Task: estimate the rev-vdW-DF2 result for an ordered monolayer of the phosphonic acid C8H19O3P (R-PO(OH)2 → RPO3H* + H*, R = octyl, H* on a surface anion) on pristine anatase TiO2(101) (molecular coverage 2.58 nm⁻², 1 per periodic cell) (remark: this kind of calculation missed its lab check; such tilts were far too large).
Answer: chain tilt with respect to the substrate normal 65 °

Q: What does HSE06 hybrid DFT give for interstitial Li (Li(i)) in diamond (C) (charge state -1) (remark: from a small supercell, whose images affect the defect strongly)?
A: The Li–C distance (6th to 7th nearest C atoms) is 1.81 Å, the radial spring constant between lithium and the 6th to 7th closest carbon atoms is 7.5 eV/Å², the Li–C distance (8th to 9th nearest C atoms) is 1.88 Å and the radial spring constant between lithium and the 8th to 9th closest carbon atoms is 5.0 eV/Å².

Task: estimate the r2SCAN+rVV10 result for single Al atom on freestanding 1T-HfSe2 monolayer with two Se vacancies at nearest sites on opposite faces (at the relaxed adatom position).
Answer: QTAIM charge of Al 0.41 e, nearest-neighbour Al–Se distance 2.50 Å and nearest-neighbour Al–Hf distance 2.75 Å

Task: estimate the harmonic transition-state theory on RPBE//rev-vdW-DF2 result for the elementary step SiCl3N(CH3)2* + * → N(CH3)2* + SiCl3* on tetragonal WSi2(112) with Si termination (remark: only an estimate, as no saddle converged).
Answer: log10 of the reverse rate constant in s⁻¹ at 300 °C, per site at unit coverages -11.7 and log10 of the fraction of gas-phase collisions with the surface that lead to reaction at 300 °C -20.1

Task: estimate the r2SCAN+rVV10 result for AlCl3 on the Si(100)-(2×1):F surface, one F on every dimer atom (undissociated, 0.85 molecules/nm²) (remark: at best metastable, as a reacted form is lower in r2SCAN+rVV10).
Answer: slab deformation energy 0.34 eV, deformation energy of the adsorbate 0.24 eV, ΔE_int of the deformed adsorbate and slab -1.62 eV, non-local dispersion part of the adsorption energy -0.40 eV, change in zero-point energy upon adsorption 0.03 eV and maximum harmonic frequency of the adsorbate 613 1/cm

Task: estimate the rev-vdW-DF2 on r2SCAN+rVV10 geometries result for the reaction Si-O + H2O → Si-OH + H-O of one molecule with one Si-O bond in a-Na2Si2O5 (one site selected for a low-lying product, d(Si–O) = 1.67 Å, attacked Si with 4 O neighbors, leaving O with 2 Si and 1 Na, ∠ at O = 92° and 150° from this bond) (remark: the same calculation in r2SCAN+rVV10 missed its lab check on reaction energies; a learned potential made the glass; other bonds change too; the search is unsure in glasses with a metal).
Answer: reaction energy relative to the gas-phase molecule and the pristine glass (negative = exothermic) -1.21 eV

Task: estimate the r2SCAN on HSE06 geometries result for a Zn monovacancy neighboring a substitutional Sn impurity at the In site (V(Zn)–Sn(In)) in ZnGaInO4 (#10) (Ga and Zn ordered in rows, charge 0, spin 1/2, on the In site with 6 O at a mean 2.19 Å, about C1 symmetry, nucleus: O with 2 Ga at 1.89 to 1.91 Å and 1 Zn at 2.04 Å, 2.71 Å from the atom with the most spin) (remark: this charge is never the stable one).
Answer: ¹⁷O quadrupole coupling constant 4.46 MHz and net unpaired spin inside the atomic Voronoi polyhedron 0.035 electrons

Q: What does transition-state theory with Eckart tunneling on PBE0-D3(BJ)//ωB97X-D3(BJ) give for the ligand redistribution NbF5(g) + Si2H6(g) → NbHF4(g) + SiH3SiH2F(g) (remark: not checked against measurements)?
A: The log10 of the high-pressure-limit rate constant (cm³ molecule⁻¹ s⁻¹) at 100 °C is -24.5, the log10 of the high-pressure-limit rate constant (cm³ molecule⁻¹ s⁻¹) at 200 °C is -22.3, the log10 of the high-pressure-limit rate constant (cm³ molecule⁻¹ s⁻¹) at 300 °C is -20.9 and the log10 of the high-pressure-limit rate constant (cm³ molecule⁻¹ s⁻¹) at 400 °C is -19.8.

Task: estimate the r2SCAN-D4//ωB97X-D3(BJ) result for the gas-phase silylation Ti(N(CH3)2)2Cl2 + SiH4 → Ti(N(CH3)2)2(SiH3)Cl + HCl (remark: not checked against measurements; the saddle lies below the separated products).
Answer: enthalpic barrier at 298 K from infinitely separated reactants along the singlet reaction path 177.2 kJ mol⁻¹

Q: What does transition-state theory on r2SCAN+rVV10 (no better than guessing on published processes) give for the initial uptake of bis(acetylacetonato)dicarbonylruthenium after the inhibitor aniline (100 Pa; a full layer wherever it stays) on bare Ru(0001) versus methylated amorphous SiO2 (a model of SiOCH), with 2.8 Si-CH3 and 1.4 OH per nm² (10 Pa precursor partial pressure) (remark: this method missed its lab check on sticking probabilities; first steps on ideal surfaces, not a film's selectivity; one patch of a glass that a learned potential made; the limits are for a further step that takes 1 s or no time; the slab may have a lower form; this approach missed its lab check on selectivity; uptake on Ru(0001) may be too high; uptake on SiOCH is rough)?
A: The log10 uptake-rate ratio, Ru(0001) over SiOCH, at 150 °C (lower bound) is 10.5 and the upper bound for the uptake rate on Ru(0001) relative to that on SiOCH, as log10, at 150 °C is 12.1.

Task: estimate the r2SCAN+rVV10 result for the band of the antisymmetric Si-O stretch of O bonded to two Si (one mode per cell) at the reacting site after the step O-SiHCl2* + H2O → O-SiHCl(OH)* + HCl (earlier: SiHCl3 binds at O-H and loses Cl as HCl) on amorphous SiO2 with 4.1 OH per nm² (1.5 nm² cell) (remark: such values missed their lab check in r2SCAN+rVV10; one small patch, and a learned potential made the glass; the product may have lower forms).
Answer: ν̃_harm 1113 1/cm and harmonic wavenumber with deuterium substituted for hydrogen 1109 1/cm

Task: estimate the rev-vdW-DF2 result for trisilylamine adsorbed on TiN(111), with a full layer of O in the places of the next N (undissociated, 1.08 molecules/nm²) (remark: not checked against measurements; an idealized termination).
Answer: E_ads (negative for stable adsorption) -0.49 eV

Task: estimate the r2SCAN on r2SCAN+rVV10 geometries result for a free-standing (111) film of 2 cation layers cut from polar orthorhombic (Pca21) HfO2 (polar axis c, bare) (remark: not checked against measurements; includes the effect of the field from its faces' net charge).
Answer: surface excess energy per unit area relative to the parent crystal, averaged over both sides 1.363 J/m2 and relative energy with the bulk monoclinic (P21/c) phase set to zero 1016.8 meV per cation

Q: What does rev-vdW-DF2 give for B substituting for one Ru atom at a depth of 2.1 Å in Ru(0001) (remark: this method missed its lab check on pure metals)?
A: The substitution energy E_sub with BH3 gas minus 3/2 H2 as the B reservoir and solid Ru as the Ru reservoir is 0.60 eV and the E_segr from a like site at 4.2 Å depth to this site (negative if exothermic) is -0.37 eV.

Task: estimate the RPBE-D3//r2SCAN+rVV10 result for B2H6 adsorption on clean Ia-3 In2O3(111) (coverage 0.56 per nm², reacted: split into 2 × BH2 (on O) and H2 (unbound), 4 B-H bonds opened and 1 H-H bond formed) (remark: not checked against measurements; electrons probably enter the slab's conduction band, so it's sensitive to the cell and method; other products may be lower).
Answer: adsorption energy with surface reaction, referenced to the gas-phase molecule (exothermic negative) -2.06 eV

Task: estimate the B2GP-PLYP-D3(BJ)//ωB97X-D3(BJ) result for gaseous SiHF3 (name: trifluorosilane) (remark: the ion is at best metastable).
Answer: adiabatic electron affinity EA_ad -0.80 eV

Q: What does PBEsol + Landauer transport give for bcc W asymmetric Σ75 (3 -4 0)/(2 -11 10) GB, 52.2° misorientation, with interstitial O (site no. 106 of 117 in order of increasing energy from a machine-learning potential, 0.66 solutes per nm²) (remark: the same calculation in r2SCAN missed its lab check on pure metals' clean boundaries; it moved off that site as it relaxed)?
A: The added area-specific resistance vs. the undoped boundary is 0.070 fΩ m², the resistance-area product is 1.55 fΩ m², the mean reflection coefficient for electrons arriving from the (3 -4 0) grain is 57.7 %, the mean reflection coefficient for electrons arriving from the (2 -11 10) grain is 58.3 % and the area-normalised Landauer conductance, G/A is 0.3753 ×10¹⁵ S/m².

Q: What does HISS give for the N_O defect in a-In-Zn-O (In/Zn = 1/3) (site: O, original neighbors: Zn 1.97 Å, Zn 1.99 Å, Zn 2.06 Å, In 2.22 Å, Fermi level: CBM, reference states: ½N2 and ½O2) (remark: a learned potential made the glass; not checked against measurements, and a related check on crystals missed; one site in one model)?
A: The formation energy in charge state +1 is 6.08 eV and the formation energy in charge state -1 is 3.66 eV.

Q: What does r2SCAN+rVV10 give for one He atom in a-SiCN:H (21 at.% H, Si46N32C26H28) (guest stationary in the most stable position of one cell, its centre 2.23 Å from the nearest atom of the empty glass, nearest guest–host pair He–H at 2.23 Å) (remark: the glass is a bond-switching model)?
A: The net atomic charge on He (Bader) is -0.01 e, the maximum displacement d_max of any glass atom is 0.02 Å and the strain energy of the glass network is 0.00 eV.

Q: What does r2SCAN meta-GGA give for non-defect Hf-O bond near the interface of a-InGaZn4O7 covered by a-HfO2 (0.9 Å into the amorphous HfO2 from interface 1, total charge 0, reaction: Hf-O + H2 → Hf-H + H-O) (remark: one path at one site in one model; not checked against measurements)?
A: The ΔETS vs. neutral site + H2(g) is 1.27 eV and the final-state energy relative to the isolated neutral site and gas-phase H2 is 0.46 eV.

Q: What does RPBE//PBE0-D3(BJ) give for the gas-phase reaction SiI3CH3 → SiI2CH3 + I?
A: The ΔH_rxn at 298 K is 247.2 kJ mol⁻¹.

Task: estimate the RPBE ΔSCF on r2SCAN+rVV10 geometries result for a C atom (bonded to F and 2 C; one of 2 alike) of intact adsorbed hexafluorobutadiene on bare CoSi2(111) slab whose topmost trilayer is Si–Co–Si (surface coverage 0.91 nm⁻²) (remark: not checked against measurements; at best metastable, as a reacted form is lower).
Answer: core-level C 1s binding-energy shift (relative to C bonded to 2 C and F in gaseous C4F6, after adding the adsorbate-free surface's work function) -2.72 eV

Task: estimate the scalar-relativistic ωB97M-V result for the isolated neutral C–Ca diatomic system (most stable electronic state found, E = 0 for the dissociated atoms) (remark: not checked against measurements).
Answer: V(r = 0.35 Å) 812.7 eV, V(r = 0.4 Å) 586.3 eV, V(r = 0.45 Å) 438.2 eV, V(r = 0.5 Å) 335.8 eV, V(r = 0.6 Å) 200.8 eV and V(r = 0.7 Å) 116.7 eV

Task: estimate the harmonic transition-state theory on rev-vdW-DF2 result for the dissociation of adsorbed CH3CH(CH2)NC(CH3)O into adsorbed CH3CH(CH)NC(CH3)O and H on Co(0001) (remark: this method missed its lab check on barriers).
Answer: log10 of the forward rate coefficient in s⁻¹ at 200 °C 9.3, log10 of the forward rate coefficient in s⁻¹ at 300 °C 10.0, log10 of the forward rate coefficient in s⁻¹ at 400 °C 10.5 and log10 of the reverse rate constant in s⁻¹ at 300 °C, per site at unit coverages 7.6

Q: What does PBE0-D3(BJ)//ωB97X-D3(BJ) give for the gas-phase dissociative ionization e⁻ + GeHF2Cl → GeHF2 + Cl⁺ + 2 e⁻ (remark: not checked against measurements)?
A: The Eth (thermochemical, 0 K) is 17.03 eV.

Task: estimate the r2SCAN with HSE06 band edges + a polaron self-interaction correction result for a substitutional Er impurity at the Hf site (Er(Hf)) in ordered Hf0.5Zr0.5O2 (#65) (remark: the host's gap may be too narrow; this method missed its lab check; 4f levels left out).
Answer: (0/-) acceptor level above the valence band 0.60 eV and (0/-) acceptor level below the conduction band 4.70 eV

Task: estimate the a collision-limit estimate on ωB97M(2)//PBE0-D3(BJ) result for the gas-phase reaction SeCl(OiPr) → SeCl + OiPr (remark: not checked against measurements).
Answer: upper bound on log10(k∞/s⁻¹) at 200 °C -8.8, upper bound on log10(k∞/s⁻¹) at 300 °C -4.0 and upper bound on log10(k∞/s⁻¹) at 400 °C -0.7

Q: What does scalar-relativistic r2SCAN give for the isolated neutral Al–Os diatomic system (in the lowest electronic state located)?
A: The E(HOMO) at a distance of 2 Å is -4.32 eV and the E(HOMO) at a distance of 2.2 Å is -4.50 eV.

Q: What does PBEsol ΔSCF on r2SCAN+rVV10 geometries give for a surface Zr atom (bonded to 6 O; 1.4 Å below the adsorbate-free surface's top heavy atom) beside reacted SiMe3Cl (split into C3H9Si (on O) and Cl (on Zr)) on hydroxylated (-111) face of monoclinic-phase ZrO2 bearing 4.5 bridging OH groups per square nanometer (surface coverage 0.75 nm⁻²) (remark: its lab check passed, but had no case like this; other products may be lower; less sure for a transition metal in a compound)?
A: The Zr 3d5/2 chemical shift referenced to the substrate's own Zr 3d5/2 line is 0.33 eV.

Q: What does transition-state theory on r2SCAN+rVV10 give for the reaction O-H* + (O)2MoCl3* → (O)3MoCl2* + HCl (later ligand exchange; following O-H* + MoCl5 → O-MoCl4* + HCl and then O-H* + O-MoCl4* → (O)2MoCl3* + HCl; the grafted Mo is bonded to two O and one OH of the surface) on hydroxylated α-Al2O3(0001) with 15.3 bridging OH/nm² (1.37 nm² surface cell) (remark: this method missed its lab check on barriers; a higher saddle may lie on the way; the products lie above the transition state)?
A: The log10 of the rate coefficient in s⁻¹ for the barrier crossing out of an intermediate at 100 °C is 4.1, the log10 of the rate coefficient in s⁻¹ for the barrier crossing out of an intermediate at 200 °C is 6.1, the log10 of the rate coefficient in s⁻¹ for the barrier crossing out of an intermediate at 300 °C is 7.4 and the log10 of the rate coefficient in s⁻¹ for the barrier crossing out of an intermediate at 400 °C is 8.3.

Q: What does PBE0-D3(BJ)/SMD//B3LYP-D4 give for the aqueous oxidation of the Si-Si bond of SiH2(OH)-Si(SiH3)(GeH3)2 (a cluster model of SiGe) by HO2⁻ (stepwise oxidative pathway, 1 M etchant, 3 added explicit waters) (remark: this method missed its lab check)?
A: The Gibbs free energy of activation ΔG‡ at 25 °C for the greatest climb from the reactants or any previously reached minimum is 36.2 kJ mol⁻¹ and the log10 k (Eyring, per bond, k in s⁻¹, 25 °C, 1 M etchant) is 6.4.

Task: estimate the ωB97M-V//ωB97X-D3(BJ) result for the gas-phase dissociative ionization e⁻ + RhMeCl2 → RhMeCl⁺ + Cl + 2 e⁻ (remark: not checked against measurements; a ground state's spin is unsure).
Answer: Eth (thermochemical, 0 K) 11.64 eV